cubic K2Cd(CN)4 in Fd-3m, No. 227 | revPBE+D3 | lattice constant a: 13.046 Å; vs measured: a = 12.84 Å (spinel)